Within r2SCAN, CSn$_{4}$ (Cmcm, #63) is found to have a highest magnetic moment on any atom of 0.19 μ_B, a net magnetization of 0.00 T, an absolute DOS spin polarization at E$_{F}$ of 0.00 % and a magnetic energy difference ΔE = E$_{other}$ − E$_{FM}$ (lowest-energy other order) of -6 meV per magnetic atom.